When the recoil ejection of F from the surface of fluorinated α-Al2O3(0001), 15.3 F nm⁻² in bridging sites (kick 25° from the outward normal at a random open azimuth to the F atom, which has 2 F-Al bonds to the surface and is outermost, 1.37 nm² cell at 0 K, one trajectory after a recoil of 9.549 eV) is calculated with r2SCAN molecular dynamics, the kinetic energy of the F along the normal (at 67.68 fs) is 1.19 eV.